Calculated properties

| crystal | space group | functional | result |
|---|---|---|---|
| tetragonal NaRbSe | P4/nmm | SCAN | volume 34 Å³/atom |
| rhombohedral LuRhH₆ | R-3m | GGA-PBEsol | energy of formation -0.4 eV/atom |